Crystal  Case  Method  Remark  Thermochemical threshold energy at 0 K [eV]
gas-phase dissociative electron attachment e⁻ + WCp2H → WCpH + Cp⁻  -  PBE0-D3(BJ)//ωB97X-D3(BJ)  not checked against measurements  3.62
electron-induced heterolytic cleavage NiOI → NiI⁺ + O⁻ in the gas phase  -  r2SCAN-D4//ωB97X-D3(BJ)  not checked against measurements; a ground state's spin is unsure  10.67
gas-phase dissociative ionization e⁻ + RhCp(py) → RhCp⁺ + pyridine + 2 e⁻  py: pyridine  ωB97M-V//ωB97X-D3(BJ)  not checked against measurements  8.45
dissociative electron ionisation of isolated Ga(CF3) (products: Ga, CF3⁺, 2 e⁻)  -  CCSD(T)//ωB97X-D3(BJ)  not checked against measurements  11.84
electron-impact cracking of BCl2 gas to BCl⁺ + Cl + 2e⁻  -  ωB97M-V//ωB97X-D3(BJ)  not checked against measurements  13.32
electron-impact cracking of VOCl3 gas to VOCl2⁺ + Cl + 2e⁻  -  PBE0-D3(BJ)//ωB97X-D3(BJ)  not checked against measurements  13.16
gas-phase dissociative electron attachment e⁻ + MoO2(acac) → MoO2 + acac⁻  acac: acetylacetonato  r2SCAN-D4//ωB97X-D3(BJ)  not checked against measurements  2.45
gas-phase dissociative electron attachment e⁻ + WOCl4(NCMe) → WCl4(NCMe)⁻ + O  NCMe: acetonitrile  PBE0-D3(BJ)//ωB97X-D3(BJ)  not checked against measurements  3.76
gas-phase ion-pair production with cation rearrangement (e⁻ + SnCl3(OAc) → SnCl3⁻ + OAc⁺ + e⁻)  -  r2SCAN-D4//ωB97X-D3(BJ)  not checked against measurements  7.29
electron-impact cracking of CFClBr gas to CFBr⁺ + Cl + 2e⁻  -  PBE0-D3(BJ)//ωB97X-D3(BJ)  not checked against measurements  12.48
dissociative electron capture by Sn(NCO)4 in the gas phase giving Sn(NCO)3 + NCO⁻  -  ωB97M-V//ωB97X-D3(BJ)  not checked against measurements  0.08
gas-phase dissociative electron attachment e⁻ + MgH(OiPr) → MgH⁻ + OiPr  -  r2SCAN-D4//ωB97X-D3(BJ)  not checked against measurements  3.23
electron-impact cracking of TiCl2(OH)2 gas to TiCl(OH)2⁺ + Cl + 2e⁻  -  CCSD(T)//ωB97X-D3(BJ)  not checked against measurements; some of this molecule's thresholds have a large triples correction  12.02
the gas-phase dissociative ionization e⁻ + EtCOOH → CH3CH2CO⁺ + OH + 2 e⁻  parent molecule: propionic acid  r2SCAN-D4//ωB97X-D3(BJ)  -  11.39
the gas-phase dissociative ionization e⁻ + InMe2(NH2) → InMe2⁺ + NH2 + 2 e⁻  -  B2GP-PLYP-D3(BJ)//ωB97X-D3(BJ)  not checked against measurements  9.03
dissociative attachment process e + MoF5 → F⁻ + MoF4 in the gas phase  -  ωB97M-V//ωB97X-D3(BJ)  not checked against measurements  0.62